Relaxed structures from a DFT study of these cases:
- a Si dangling bond (backed by two Si and one O) with added O near the interface of SiO2 on Si0.75Ge0.25(001) strained to Si
- a Si dangling bond (backed by two Si and one O) near the interface of SiO2 on Si0.75Ge0.25(001) strained to Si

They can include metastable forms and reference structures, such as a clean host or a free molecule. Learned potentials proposed many of the starting structures, and made any amorphous part.

A periodic cell (Ge20H5O70Si113, net moment 1 μB), relaxed in r2SCAN:
208
Lattice="10.8886 0 0 0 10.8886 0 0.5327 0.1803 30.2467" pbc="T T T"
O 2.378 2.987 0.143
O 2.822 8.216 0.156
O 8.356 2.671 0.267
Si 1.669 7.119 0.614
Si 3.966 9.321 0.628
Si 7.298 1.494 0.748
Si 1.569 1.645 0.716
Si 7.553 7.462 0.728
Si 9.456 3.769 0.834
Si 9.318 9.193 0.804
O 4.759 3.414 1.112
Si 8.348 5.548 1.935
Si 5.642 8.23 1.936
Si 2.887 0.089 1.958
Si 2.738 5.598 2.049
Si 0.157 8.2 2.043
Si 5.749 2.588 2.127
Si 8.349 10.845 2.135
Si 0.09 2.669 2.198
Si 4.27 6.841 3.309
Si 4.268 1.324 3.434
Si 1.516 4.111 3.394
Si 7.013 4.147 3.364
Si 9.724 6.788 3.401
Si 1.531 9.599 3.354
Si 6.896 9.55 3.438
Si 9.67 1.305 3.525
Si 2.916 2.763 4.738
Si 2.931 8.233 4.695
Si 8.332 8.179 4.734
Si 8.345 2.779 4.775
Ge 0.151 5.427 4.833
Ge 5.572 5.447 4.751
Ge 0.163 10.839 4.858
Ge 5.569 10.868 4.879
Ge 1.576 6.872 6.146
Ge 1.549 1.412 6.18
Ge 6.984 1.429 6.198
Si 4.226 4.091 6.175
Si 9.669 4.067 6.223
Ge 6.972 6.838 6.169
Si 4.19 9.506 6.228
Si 9.646 9.487 6.203
Si 0.148 2.732 7.586
Si 5.585 2.771 7.568
Si 8.32 5.441 7.561
Si 2.899 5.465 7.555
Si 0.15 8.174 7.556
Si 5.578 8.181 7.575
Si 2.87 10.899 7.578
Si 8.334 10.897 7.568
Si 4.217 1.406 8.9
Si 1.539 4.087 8.909
Si 6.969 4.094 8.936
Si 4.23 6.828 8.948
Si 9.681 6.806 8.903
Si 1.503 9.531 8.923
Si 6.949 9.545 8.916
Si 9.669 1.375 8.95
Si 8.323 8.175 10.244
Si 2.907 2.76 10.294
Si 8.323 2.753 10.319
Ge 5.591 5.44 10.331
Ge 11.028 5.415 10.292
Si 2.874 8.209 10.302
Ge 5.551 10.921 10.289
Ge 11.02 10.869 10.334
Ge 1.558 1.389 11.706
Ge 6.911 1.425 11.728
Si 4.234 4.078 11.732
Si 9.678 4.075 11.726
Ge 1.535 6.801 11.698
Ge 6.999 6.844 11.721
Si 9.617 9.481 11.677
Si 4.188 9.582 11.704
Si 10.957 8.108 13.033
Si 5.574 8.249 13.018
Si 8.241 10.833 13.01
Si 11.058 2.731 13.074
Si 2.923 5.442 13.101
Si 8.355 5.441 13.119
Si 5.554 2.789 13.189
Si 2.88 10.917 13.158
Si 9.622 1.299 14.271
Si 1.435 9.442 14.334
Si 1.564 4.069 14.444
Si 4.279 6.904 14.392
Si 6.994 4.145 14.525
Si 9.668 6.805 14.524
Si 6.896 9.539 14.451
Si 4.199 1.432 14.589
Si 10.912 10.761 15.605
Si 8.391 2.66 15.723
Si 2.812 8.169 15.724
Si 8.294 8.229 15.817
Ge 11.098 5.417 15.86
Ge 5.78 5.754 15.853
Ge 5.594 10.928 15.926
Si 3.03 2.979 15.976
O 1.09 0.904 16.307
Si 10.087 3.616 17.021
Si 4.213 4.621 17.091
Si 3.968 9.624 17.108
Si 9.435 9.766 17.117
Si 7.314 1.171 17.171
Si 1.82 6.592 17.159
Si 0.822 1.998 17.474
O 2.327 2.626 17.48
Ge 6.961 7.188 17.502
O 3.039 5.624 17.675
O 8.383 10.913 17.669
H 3.046 10.547 17.827
O 5.034 3.996 18.347
H 9.641 3.978 18.379
O 10.003 8.977 18.442
O 6.821 2.027 18.469
O 1.117 7.232 18.483
Si 5.37 8.582 18.602
O 11.213 1.162 18.773
Si 6.32 3.42 19.124
O 7.543 4.492 19.198
O 9.596 6.425 19.206
Si 10.633 7.683 19.201
Si 8.011 6.048 19.396
O 5.941 9.884 19.453
O 4.81 7.533 19.742
Si 10.877 1.232 20.352
O 5.797 3.111 20.602
O 9.278 1.184 20.68
O 11.009 8.15 20.705
O 0.601 2.626 20.857
Si 5.594 10.444 20.939
O 4.571 0.804 20.979
O 7.738 6.393 20.974
O 0.636 10.792 21.037
O 3.187 2.993 21.189
Si 4.562 7.686 21.339
Si 4.641 2.36 21.435
O 1.507 5.018 21.511
O 3.02 7.294 21.621
O 6.967 10.971 21.585
Si 1.712 3.4 21.728
Si 10.847 9.451 21.656
Si 8.534 0.29 21.823
O 4.904 9.219 21.756
O 9.256 9.727 21.844
O 5.5 6.696 22.199
Si 2.286 6.102 22.427
Si 6.994 6.115 22.395
O 6.973 4.532 22.763
O 5.132 2.543 22.97
O 0.625 9.172 23.092
O 8.715 1.013 23.249
O 1.437 2.923 23.245
O 3.413 5.209 23.174
O 1.383 6.728 23.599
O 7.663 6.9 23.644
Si 6.158 3.529 23.755
H 1.884 3.357 23.977
Si 0.614 8.006 24.21
O 10.03 7.477 24.517
O 7.145 2.603 24.633
Si 8.077 1.281 24.703
O 5.304 4.48 24.746
Si 3.877 5.214 24.71
Si 8.542 7.147 24.979
O 7.215 10.87 25.179
O 4.002 6.73 25.252
O 2.715 4.377 25.481
O 1.254 8.572 25.569
O 9.316 1.562 25.695
O 8.032 8.421 25.838
H 2.84 10.529 25.83
O 8.526 5.818 25.918
O 5.498 8.876 25.854
Si 6.943 9.577 26.12
O 0.724 2.833 26.318
Si 4.561 7.684 26.44
Si 2.18 9.45 26.571
Si 10.149 2.328 26.838
Si 2.048 3.649 26.763
O 3.305 8.414 27.164
O 3.172 2.625 27.333
O 9.286 3.627 27.295
O 5.521 3.914 27.26
Si 8.844 5.189 27.379
O 5.415 6.698 27.408
O 5.39 1.221 27.724
O 7.026 10.07 27.671
O 1.64 4.81 27.811
O 1.283 10.105 27.752
Si 4.691 2.666 27.943
O 10.4 1.247 28.017
O 10.11 6.012 28.028
Si 5.847 5.293 28.085
O 7.474 5.307 28.271
Si 6.2 11.048 28.662
Si 0.575 5.516 28.807
Si 11.318 11.03 28.771
O 4.897 5.147 29.424
O 5.144 10.169 29.52
O 7.187 0.985 29.646
O 1.369 6.714 29.559
H 7.736 7.383 29.556
O 10.354 10.041 29.622
O 1.448 0.962 29.735
O 10.946 4.392 29.838
Si 4.439 3.644 30.003

A periodic cell (Ge20H5O70Si113, charge +1), relaxed in r2SCAN:
208
Lattice="10.8886 0 0 0 10.8886 0 0.5327 0.1803 30.2467" pbc="T T T"
O 2.818 8.225 0.14
O 2.372 3.016 0.153
O 8.347 2.679 0.263
Si 1.674 7.124 0.562
Si 3.966 9.335 0.606
Si 7.291 1.496 0.732
Si 1.57 1.661 0.703
Si 7.557 7.453 0.711
Si 9.45 3.774 0.821
Si 9.337 9.181 0.785
O 4.71 3.457 1.156
Si 2.888 0.099 1.941
Si 8.343 5.548 1.927
Si 5.644 8.24 1.912
Si 5.734 2.606 2.125
Si 2.662 5.661 2.12
Si 0.173 8.187 2.07
Si 8.357 10.84 2.119
Si 0.077 2.667 2.187
Si 4.286 6.846 3.298
Si 1.538 9.616 3.346
Si 4.264 1.325 3.427
Si 1.5 4.093 3.398
Si 7.011 4.155 3.36
Si 9.712 6.786 3.399
Si 6.899 9.555 3.424
Si 9.662 1.304 3.518
Si 2.92 2.76 4.749
Si 2.909 8.242 4.703
Si 8.324 8.185 4.735
Si 8.34 2.783 4.772
Ge 5.574 5.445 4.761
Ge 0.142 5.451 4.849
Ge 0.157 10.844 4.857
Ge 5.571 10.874 4.869
Ge 1.551 1.404 6.182
Ge 6.987 1.425 6.196
Si 4.227 4.09 6.179
Si 9.677 4.052 6.222
Ge 6.977 6.837 6.172
Ge 1.583 6.87 6.159
Si 4.209 9.499 6.221
Si 9.651 9.482 6.2
Si 0.153 2.725 7.595
Si 5.591 2.766 7.572
Si 8.328 5.436 7.56
Si 2.907 5.46 7.568
Si 0.148 8.175 7.57
Si 5.585 8.177 7.584
Si 2.876 10.89 7.574
Si 8.339 10.894 7.569
Si 4.224 1.398 8.899
Si 1.543 4.082 8.915
Si 6.977 4.088 8.936
Si 9.684 6.8 8.908
Si 1.513 9.528 8.926
Si 6.957 9.544 8.919
Si 9.673 1.368 8.954
Si 4.237 6.826 8.955
Si 8.328 2.748 10.325
Si 2.912 2.752 10.298
Ge 5.601 5.437 10.336
Ge 11.034 5.411 10.3
Si 2.881 8.205 10.311
Si 8.327 8.17 10.252
Ge 5.559 10.919 10.295
Ge 11.027 10.867 10.34
Ge 1.565 1.386 11.711
Ge 6.916 1.423 11.733
Si 4.241 4.072 11.734
Si 9.683 4.071 11.731
Ge 1.54 6.798 11.705
Ge 7.004 6.84 11.728
Si 9.624 9.476 11.68
Si 4.195 9.579 11.708
Si 10.962 8.104 13.039
Si 5.58 8.246 13.025
Si 8.247 10.829 13.014
Si 11.063 2.728 13.08
Si 2.93 5.437 13.105
Si 8.361 5.437 13.126
Si 5.56 2.786 13.196
Si 2.886 10.914 13.164
Si 9.626 1.297 14.275
Si 1.441 9.44 14.338
Si 1.569 4.065 14.448
Si 4.284 6.9 14.396
Si 6.999 4.143 14.531
Si 9.674 6.802 14.531
Si 6.903 9.536 14.455
Si 4.205 1.429 14.593
Si 10.918 10.759 15.61
Si 8.397 2.658 15.729
Si 2.817 8.167 15.727
Si 8.301 8.227 15.823
Ge 11.104 5.413 15.865
Ge 5.785 5.753 15.858
Ge 5.6 10.925 15.929
Si 3.035 2.976 15.983
O 1.094 0.91 16.3
Si 10.092 3.613 17.028
Si 4.218 4.619 17.097
Si 3.971 9.625 17.108
Si 9.442 9.764 17.124
Si 7.318 1.169 17.176
Si 1.825 6.591 17.165
Si 0.827 1.993 17.48
O 2.332 2.622 17.482
Ge 6.966 7.188 17.506
O 3.043 5.622 17.674
O 8.387 10.911 17.669
H 3.047 10.553 17.817
O 5.039 3.994 18.348
H 9.643 3.979 18.383
O 10.009 8.974 18.444
O 6.824 2.026 18.47
O 1.121 7.231 18.485
Si 5.371 8.584 18.605
O 11.218 1.149 18.771
Si 6.324 3.418 19.128
O 7.548 4.489 19.195
O 9.601 6.421 19.202
Si 10.637 7.68 19.207
Si 8.017 6.044 19.398
O 5.94 9.886 19.451
O 4.808 7.532 19.737
Si 10.878 1.226 20.352
O 5.8 3.109 20.605
O 9.278 1.178 20.672
O 11.009 8.145 20.711
O 0.601 2.623 20.849
Si 5.592 10.445 20.94
O 4.569 0.804 20.979
O 7.741 6.394 20.973
O 0.635 10.788 21.042
O 3.187 2.996 21.183
Si 4.559 7.685 21.336
Si 4.639 2.36 21.434
O 1.505 5.016 21.511
O 3.018 7.292 21.617
O 6.965 10.971 21.585
Si 1.71 3.398 21.722
Si 10.843 9.447 21.66
Si 8.533 0.288 21.818
O 4.903 9.217 21.752
O 9.252 9.724 21.844
O 5.497 6.692 22.193
Si 2.287 6.1 22.425
Si 6.992 6.115 22.39
O 6.974 4.534 22.762
O 5.128 2.546 22.971
O 0.614 9.165 23.1
O 8.717 1.016 23.243
O 1.436 2.917 23.239
O 3.414 5.207 23.173
O 1.391 6.725 23.604
O 7.655 6.905 23.641
Si 6.157 3.53 23.751
H 1.899 3.343 23.966
Si 0.609 7.995 24.21
O 10.031 7.447 24.524
O 7.143 2.604 24.633
Si 8.074 1.282 24.692
O 5.307 4.48 24.75
Si 3.879 5.21 24.707
Si 8.536 7.143 24.973
O 7.212 10.87 25.17
O 3.999 6.721 25.266
O 2.723 4.365 25.482
O 1.239 8.565 25.576
O 9.308 1.559 25.696
O 8.039 8.423 25.834
H 2.831 10.529 25.797
O 8.497 5.816 25.92
O 5.501 8.871 25.851
Si 6.946 9.575 26.105
O 0.715 2.834 26.324
Si 4.556 7.688 26.439
Si 2.176 9.455 26.552
Si 10.136 2.33 26.833
Si 2.04 3.651 26.757
O 3.304 8.43 27.16
O 9.275 3.628 27.301
O 5.497 3.927 27.267
O 3.155 2.63 27.358
Si 8.821 5.186 27.375
O 5.398 6.713 27.434
O 5.388 1.23 27.711
O 1.295 10.125 27.743
O 7.027 10.072 27.661
O 1.629 4.821 27.8
Si 4.683 2.668 27.934
O 10.387 1.253 28.023
O 10.085 6.016 28.03
Si 5.831 5.303 28.092
O 7.457 5.303 28.282
Si 6.2 11.052 28.639
Si 0.556 5.519 28.784
Si 11.324 11.042 28.755
O 4.882 5.146 29.44
O 1.351 6.729 29.539
H 7.739 7.38 29.541
O 5.141 10.18 29.505
O 7.181 0.989 29.635
O 10.38 10.036 29.62
O 1.446 0.981 29.728
O 10.95 4.407 29.841
Si 4.443 3.636 30.004

A periodic cell (Ge20H5O70Si113, charge -1), relaxed in r2SCAN:
208
Lattice="10.8886 0 0 0 10.8886 0 0.5327 0.1803 30.2467" pbc="T T T"
O 8.42 2.636 0.178
O 2.833 8.257 0.173
Si 3.944 3.847 0.323
O 2.516 2.75 0.443
Si 7.515 1.305 0.488
Si 1.702 7.123 0.624
Si 7.545 7.446 0.716
Si 3.99 9.338 0.682
Si 1.563 1.514 0.837
Si 9.476 3.75 0.8
Si 9.338 9.134 0.813
O 6.068 1.734 1.039
Si 2.827 5.413 1.795
Si 8.297 5.507 1.896
Si 5.637 8.195 1.939
Si 5.302 2.849 1.977
Si 0.151 8.146 2.053
Si 8.393 10.814 2.118
Si 2.832 10.879 2.068
Si 0.053 2.639 2.209
Si 4.201 6.772 3.221
Si 1.473 4.146 3.325
Si 6.868 4.128 3.251
Si 4.113 1.428 3.431
Si 9.65 6.773 3.377
Si 1.465 9.535 3.413
Si 6.853 9.586 3.394
Si 9.616 1.31 3.534
Si 8.227 2.777 4.707
Ge 5.506 5.437 4.709
Si 2.886 8.157 4.671
Si 8.27 8.197 4.704
Ge 5.499 0.048 4.795
Si 2.782 2.8 4.762
Ge 0.101 5.424 4.788
Ge 0.1 10.835 4.867
Ge 1.52 6.842 6.141
Ge 6.911 6.834 6.127
Si 4.152 9.508 6.146
Ge 1.468 1.411 6.195
Ge 6.919 1.428 6.176
Si 4.165 4.092 6.16
Si 9.593 4.057 6.152
Si 9.586 9.477 6.197
Si 5.527 2.768 7.549
Si 8.272 5.438 7.517
Si 5.525 8.191 7.531
Si 10.992 8.166 7.539
Si 2.829 10.883 7.536
Si 8.272 10.895 7.549
Si 10.944 2.735 7.567
Si 2.847 5.453 7.553
Si 4.168 1.39 8.876
Si 9.603 1.372 8.939
Si 1.477 4.072 8.89
Si 6.924 4.094 8.906
Si 4.181 6.838 8.921
Si 9.632 6.795 8.878
Si 1.461 9.527 8.897
Si 6.896 9.538 8.895
Si 8.281 8.169 10.222
Si 2.855 2.745 10.27
Si 8.269 2.755 10.306
Ge 5.55 5.446 10.302
Ge 10.982 5.412 10.277
Si 2.831 8.211 10.286
Ge 5.506 10.915 10.274
Ge 10.977 10.868 10.309
Ge 1.517 1.378 11.691
Ge 6.869 1.419 11.716
Si 4.194 4.072 11.701
Si 9.637 4.069 11.712
Ge 1.494 6.799 11.681
Ge 6.961 6.838 11.703
Si 9.579 9.475 11.657
Si 4.149 9.575 11.693
Si 10.922 8.108 13.023
Si 5.544 8.245 13.006
Si 8.209 10.83 12.998
Si 11.023 2.726 13.059
Si 2.893 5.44 13.078
Si 8.319 5.438 13.106
Si 2.844 10.911 13.147
Si 5.514 2.786 13.174
Si 9.596 1.292 14.264
Si 1.407 9.436 14.33
Si 1.538 4.064 14.42
Si 4.256 6.893 14.38
Si 6.866 9.534 14.443
Si 6.962 4.139 14.513
Si 9.633 6.802 14.514
Si 4.169 1.422 14.577
Si 10.888 10.757 15.603
Si 8.362 2.655 15.713
Si 2.798 8.165 15.714
Ge 11.076 5.412 15.839
Si 8.262 8.226 15.817
Ge 5.76 5.75 15.851
Ge 5.566 10.92 15.926
Si 3.015 2.983 15.951
O 1.066 0.89 16.32
Si 10.066 3.611 17.003
Si 4.2 4.611 17.088
Si 1.807 6.581 17.132
Si 3.95 9.609 17.123
Si 9.41 9.761 17.112
Si 7.289 1.167 17.167
Si 0.811 2.007 17.466
O 2.313 2.636 17.456
Ge 6.932 7.187 17.512
O 3.02 5.612 17.663
O 8.361 10.912 17.667
H 3.017 10.533 17.828
O 5.01 3.984 18.355
H 9.632 3.975 18.364
O 1.106 7.233 18.449
O 9.988 8.977 18.436
O 6.798 2.02 18.47
Si 5.342 8.568 18.642
O 0.352 1.213 18.799
Si 6.309 3.419 19.123
O 7.536 4.489 19.166
O 9.595 6.421 19.184
Si 10.631 7.681 19.183
Si 8.011 6.04 19.386
O 5.942 9.861 19.484
O 4.778 7.531 19.793
Si 10.939 1.232 20.383
O 5.827 3.129 20.619
O 9.342 1.161 20.706
O 11.04 8.136 20.679
O 0.672 2.6 20.946
O 4.662 0.797 21.046
O 7.765 6.362 20.971
Si 5.653 10.415 20.987
O 0.711 10.769 21.007
O 3.255 2.962 21.292
Si 4.59 7.665 21.405
Si 4.723 2.353 21.501
Si 10.938 9.429 21.648
O 7.053 10.904 21.603
O 1.592 4.966 21.681
O 3.069 7.248 21.755
O 4.947 9.201 21.806
Si 8.614 0.26 21.855
Si 1.781 3.346 21.85
O 9.358 9.71 21.89
O 5.558 6.679 22.231
Si 7.061 6.119 22.421
Si 2.363 6.059 22.599
O 7.048 4.548 22.832
O 5.252 2.538 23.019
O 0.788 9.142 23.043
O 8.804 1.006 23.264
O 1.515 2.822 23.35
O 3.498 5.205 23.369
O 7.769 6.954 23.61
O 1.404 6.698 23.72
Si 6.264 3.521 23.829
H 1.975 3.206 24.106
Si 0.705 8.057 24.241
O 10.074 7.685 24.549
Si 8.159 1.238 24.725
O 7.272 2.589 24.671
O 5.423 4.417 24.87
Si 3.962 5.088 24.911
Si 8.61 7.213 24.975
O 7.241 10.826 25.088
O 2.84 4.127 25.576
O 4.006 6.547 25.579
O 1.395 8.655 25.553
O 9.388 1.483 25.742
O 5.476 8.748 25.703
O 8.679 5.834 25.828
O 8.002 8.415 25.875
H 2.941 10.62 25.918
Si 6.857 9.553 26.034
O 0.83 2.722 26.448
Si 4.612 7.667 26.582
Si 2.267 9.519 26.616
Si 10.208 2.284 26.888
Si 2.125 3.575 26.928
O 9.383 3.642 27.234
O 3.38 8.496 27.24
Si 8.963 5.214 27.306
O 6.697 10.136 27.52
O 5.361 4.207 27.576
O 3.198 2.676 27.721
O 5.514 6.892 27.682
O 1.68 4.859 27.801
O 1.298 10.135 27.752
O 10.205 6.057 27.96
O 10.386 1.228 28.1
O 5.485 1.571 28.205
O 7.632 5.38 28.198
Si 4.66 2.977 28.436
Si 6.011 5.485 28.373
Si 6.242 0.234 28.715
Si 0.626 5.569 28.799
Si 11.324 10.998 28.818
O 7.66 0.645 29.397
O 1.399 6.785 29.535
H 7.738 7.443 29.532
O 10.379 9.956 29.621
O 5.229 10.273 29.659
O 1.433 0.9 29.81
O 10.978 4.462 29.844
O 5.542 5.372 29.911

A periodic cell (Ge20H5O70Si113, charge +1), relaxed in HSE06:
208
Lattice="10.8886 0 0 0 10.8886 0 0.5327 0.1803 30.2467" pbc="T T T"
O 2.802 8.255 0.134
O 8.282 2.747 0.274
Si 4.127 3.405 0.298
O 2.507 3.137 0.536
Si 1.655 7.155 0.544
Si 3.957 9.377 0.561
Si 7.205 1.571 0.676
Si 7.553 7.52 0.693
Si 1.6 1.734 0.784
Si 9.406 3.817 0.838
Si 9.33 9.263 0.801
Si 2.859 0.102 1.937
Si 8.308 5.609 1.915
Si 5.621 8.281 1.881
Si 5.577 2.748 2.024
Si 8.279 0.03 2.108
Si 2.629 5.688 2.127
Si 0.143 8.212 2.076
Si 10.915 2.708 2.202
Si 6.919 4.228 3.29
Si 4.254 6.902 3.282
Si 1.506 9.64 3.344
Si 4.208 1.398 3.372
Si 1.432 4.145 3.414
Si 9.671 6.825 3.402
Si 6.854 9.597 3.404
Si 9.597 1.352 3.512
Si 2.865 2.8 4.731
Si 8.259 2.842 4.724
Ge 5.525 5.497 4.749
Si 8.283 8.231 4.718
Si 2.873 8.278 4.696
Ge 5.524 0.052 4.826
Ge 0.108 10.877 4.834
Ge 0.09 5.495 4.861
Ge 1.499 1.441 6.164
Ge 6.938 1.475 6.171
Si 4.178 4.128 6.159
Si 9.603 4.092 6.197
Ge 1.542 6.913 6.155
Ge 6.937 6.881 6.157
Si 9.606 9.522 6.187
Si 4.169 9.558 6.192
Si 8.294 0.048 7.543
Si 8.28 5.475 7.548
Si 5.543 2.807 7.551
Si 10.981 2.764 7.565
Si 2.863 5.494 7.552
Si 5.541 8.227 7.556
Si 10.995 8.217 7.553
Si 2.831 10.928 7.554
Si 4.181 1.434 8.877
Si 9.627 1.404 8.932
Si 1.494 4.112 8.887
Si 6.932 4.123 8.917
Si 9.645 6.835 8.887
Si 4.197 6.866 8.928
Si 1.472 9.564 8.906
Si 6.918 9.581 8.895
Si 8.29 8.204 10.224
Ge 5.521 0.064 10.27
Si 2.867 2.784 10.269
Si 8.286 2.78 10.3
Ge 10.995 5.445 10.276
Ge 5.558 5.472 10.31
Si 2.84 8.237 10.285
Ge 10.985 10.899 10.315
Ge 1.53 1.41 11.685
Ge 6.884 1.448 11.716
Si 4.203 4.098 11.704
Si 9.646 4.096 11.702
Ge 1.507 6.825 11.684
Ge 6.972 6.868 11.7
Si 9.589 9.502 11.656
Si 4.159 9.605 11.681
Si 11.027 2.751 13.046
Si 10.928 8.133 13.017
Si 5.545 8.27 12.993
Si 8.219 10.849 12.995
Si 2.9 5.459 13.077
Si 8.327 5.458 13.094
Si 2.853 10.935 13.135
Si 5.521 2.809 13.169
Si 9.609 1.315 14.251
Si 1.416 9.463 14.317
Si 1.54 4.08 14.408
Si 4.26 6.917 14.365
Si 6.87 9.549 14.426
Si 6.97 4.159 14.497
Si 9.64 6.819 14.497
Si 4.172 1.441 14.566
Si 10.889 10.773 15.593
Si 8.368 2.671 15.691
Si 2.798 8.181 15.696
Ge 11.076 5.422 15.818
Ge 5.762 5.768 15.827
Si 8.258 8.231 15.792
Si 2.998 2.989 15.944
Ge 5.566 10.931 15.902
O 1.054 0.886 16.341
Si 10.068 3.621 16.983
Si 7.291 1.177 17.136
Si 4.191 4.623 17.058
Si 1.804 6.595 17.112
Si 3.957 9.617 17.1
Si 9.403 9.764 17.083
O 2.3 2.644 17.441
Si 0.801 2.01 17.48
Ge 6.945 7.184 17.49
O 3.02 5.63 17.627
O 8.362 10.921 17.624
H 3.031 10.541 17.809
O 5.018 3.996 18.304
H 9.617 4.009 18.329
O 6.794 2.031 18.428
O 1.096 7.238 18.423
O 9.982 8.971 18.394
Si 5.358 8.575 18.605
O 0.332 1.234 18.818
Si 6.3 3.422 19.087
O 7.53 4.484 19.141
O 9.59 6.43 19.174
Si 10.625 7.688 19.159
Si 8.015 6.027 19.374
O 5.933 9.876 19.441
O 4.824 7.527 19.753
Si 10.895 1.249 20.4
O 5.786 3.125 20.57
O 11.035 8.155 20.65
O 9.298 1.192 20.727
Si 5.604 10.438 20.93
O 4.59 0.802 20.96
O 0.618 2.624 20.951
O 7.767 6.32 20.961
O 0.645 10.786 21.045
O 3.207 2.991 21.227
Si 4.662 2.352 21.424
Si 4.605 7.677 21.355
Si 10.856 9.428 21.628
O 6.983 10.955 21.566
O 1.545 4.994 21.682
O 3.083 7.24 21.662
Si 8.548 0.246 21.819
Si 1.747 3.371 21.818
O 4.914 9.22 21.753
O 9.262 9.683 21.78
O 5.577 6.723 22.216
Si 7.047 6.089 22.397
Si 2.377 6.087 22.538
O 6.978 4.52 22.812
O 5.185 2.505 22.949
O 0.602 9.124 23.073
O 8.743 0.879 23.284
O 1.524 2.836 23.322
O 3.517 5.21 23.281
O 7.783 6.869 23.612
O 1.534 6.776 23.718
Si 6.2 3.461 23.769
H 1.955 3.281 24.054
Si 0.671 8.026 24.249
O 7.193 2.512 24.613
O 10.132 7.402 24.597
Si 8.097 1.178 24.721
O 5.349 4.322 24.841
Si 3.957 5.117 24.817
Si 8.617 7.098 24.973
O 7.224 10.782 25.221
O 2.767 4.279 25.542
O 4.126 6.581 25.455
O 1.274 8.701 25.58
O 9.332 1.48 25.719
O 8.1 8.365 25.833
O 8.529 5.768 25.909
H 3.009 10.513 25.906
O 5.568 8.729 26.042
Si 7.002 9.488 26.174
O 0.749 2.779 26.337
Si 4.587 7.58 26.634
Si 2.255 9.472 26.611
Si 10.164 2.28 26.829
Si 2.073 3.57 26.809
O 3.29 8.354 27.222
O 9.303 3.582 27.273
O 3.174 2.532 27.412
O 5.41 3.897 27.448
Si 8.858 5.137 27.356
O 5.508 1.122 27.477
O 5.307 6.621 27.748
O 7.125 9.997 27.72
O 1.405 10.181 27.806
Si 4.726 2.485 27.87
O 1.66 4.728 27.863
O 10.425 1.242 28.042
O 10.129 5.965 27.995
Si 5.877 5.206 28.297
O 7.507 5.243 28.281
Si 6.243 11.039 28.586
Si 0.534 0.222 28.799
Si 0.58 5.489 28.791
O 4.876 2.38 29.477
O 1.368 6.72 29.519
H 7.753 7.418 29.524
O 5.144 10.212 29.46
O 7.232 0.976 29.578
O 1.518 1.153 29.716
O 10.51 10.111 29.697
O 5.196 4.955 29.785
O 10.938 4.434 29.882
